First-principles data

crystal  symmetry  system  functional  remark  energy difference ΔE with respect to the zincblende phase [meV per atom]
rock-salt CdTe  Fm-3m  -  PET-OMAD-S (machine-learned potential)  -  116.4
HgS  P6_3/mmc  -  LAK  doubtful: it includes the strain energy of another functional's geometry  298.2
4H-ZnS  P6_3mc  relaxed from P63mc  PET-MAD-S 1.6 (machine-learned potential)  -  1.74
wurtzite ZnSe  -  -  PW91  -  4.88
6H-SiC  P63mc  started as P63mc (form 2)  WC  doubtful: it includes the strain energy of another functional's geometry  -0.90
wurtzite CdSe  -  -  PET-MAD-S 1.6 (machine-learned potential)  -  0.54
w-BN  -  -  revPBE+D3(BJ)  -  19.95
rock-salt ZnTe  -  -  PET-OMAD-S (machine-learned potential)  -  234.4
BP  P-6m2  -  SevenNet-l3i5 (machine-learned potential)  -  1447